First-principles data

Calculations on an H atom (neighbours Zn at 1.57 Å (which has 3 O), Zn at 1.80 Å (3 O); nearest O at 2.19 and 2.84 Å) at an O vacancy holding one H (charge 0; as H on metal; the missing O was bonded to 2 In and 1 Zn; nearest metals In at 1.9 Å, In at 2.1 Å, Zn at 2.1 Å, Ga at 3.3 Å and Zn at 3.4 Å) in amorphous phase of InGaZnO4 (3 K/ps quench) with LAK on r2SCAN geometries (remark: a learned potential made the glass; it may ionize in a larger cell; this form is never the stable one in HSE06) yield a spin-up minus spin-down s-electron count in the atomic PAW sphere of 0.019 electrons.

Calculations on an H atom (neighbours Ga at 1.55 Å (which has 3 O); nearest O at 2.40 and 2.58 Å) at an O vacancy holding one H (charge 0; as H on metal; the missing O was bonded to 2 Ga and 1 Zn; nearest metals Ga at 1.7 Å, Zn at 2.0 Å, Ga at 2.3 Å, Zn at 3.2 Å and Ga at 3.3 Å) in amorphous 1:3:6 indium-gallium-zinc oxide with r²SCAN (remark: a learned potential made the glass; this form is never the stable one in HSE06) yield a spin-up minus spin-down s-electron count in the atomic PAW sphere of 0.001 electrons.

With HSE06 on r2SCAN geometries, we obtain for an O atom (neighbours Ga at 1.86 Å (which has 4 O), Ga at 1.91 Å (3 O), In at 2.13 Å (5 O); 2.89 Å from the defect) at an O vacancy holding one H (charge 0; as H on metal; the missing O was bonded to 1 In, 2 Ga and 1 Zn; nearest metals Ga at 1.8 Å, Ga at 2.2 Å, In at 2.4 Å, Zn at 2.9 Å and Ga at 3.6 Å) in amorphous 2:3:1 indium-gallium-zinc oxide (remark: a learned potential made the glass; it may ionize in a larger cell; this form is never the stable one in HSE06) a spin-up minus spin-down s-electron count in the atomic PAW sphere of 0.009 electrons and a p-orbital spin population in the atom's PAW sphere of 0.056 electrons.